Calculated properties

r²SCAN run on CeGdPt6 in P4/mmm finished: nearest neighbours (Ce–Pt) = 2.91 Å, nearest neighbours (Pt–Pt) = 2.91 Å, nearest neighbours (Gd–Pt) = 2.92 Å
r2SCAN+U+rVV10 run on MnC4H4O4·4H2O in P-1 finished: nearest neighbours (H–O) = 0.98 Å, nearest neighbours (H–C) = 1.09 Å, nearest neighbours (C–O) = 1.25 Å, nearest neighbours (Mn–O) = 2.13 Å
r2SCAN+U run on TiVO4 (titanium vanadium oxide) in Pm finished: nearest neighbours (V–O) = 1.73 Å, nearest neighbours (Ti–O) = 1.90 Å
r²SCAN run on CaSnIrO6 in P-31c finished: nearest neighbours (Ir–O) = 1.93 Å, nearest neighbours (Sn–O) = 2.07 Å, nearest neighbours (Ca–O) = 2.38 Å
r²SCAN run on NaAg2IrCl6 (sodium silver iridium chloride) in R-3 finished: nearest neighbours (Ir–Cl) = 2.36 Å, nearest neighbours (Ag–Cl) = 2.61 Å, nearest neighbours (Na–Cl) = 2.80 Å
r2SCAN+rVV10 run on La4RhPtBr2 in P2/m finished: nearest neighbours (La–Rh) = 2.82 Å, nearest neighbours (La–Pt) = 2.89 Å, nearest neighbours (La–Br) = 3.35 Å
r2SCAN+rVV10 run on C2H8NCl in P21/m finished: nearest neighbours (H–N) = 1.03 Å, nearest neighbours (C–H) = 1.09 Å, nearest neighbours (H–Cl) = 2.15 Å
r²SCAN run on CaCu4Al in Cmmm finished: nearest neighbours (Cu–Al) = 2.50 Å, nearest neighbours (Cu–Cu) = 2.52 Å, nearest neighbours (Ca–Cu) = 2.94 Å
r²SCAN run on LaNi5In in P63/mmc finished: nearest neighbours (Ni–Ni) = 2.43 Å, nearest neighbours (Ni–In) = 2.67 Å, nearest neighbours (La–Ni) = 2.84 Å
r²SCAN run on BaRuIrB2 (barium ruthenium iridium boride) in I-4m2 finished: nearest neighbours (Ir–B) = 2.10 Å, nearest neighbours (Ru–B) = 2.10 Å, nearest neighbours (Ba–B) = 3.44 Å
r²SCAN run on BaAg4In4 in P42/nmc finished: nearest neighbours (Ag–Ag) = 2.78 Å, nearest neighbours (Ag–In) = 2.80 Å, nearest neighbours (Ba–Ag) = 3.64 Å
r2SCAN+rVV10 run on Ba6PoSe5 in C2/m finished: nearest neighbours (Ba–Se) = 3.23 Å, nearest neighbours (Ba–Po) = 3.46 Å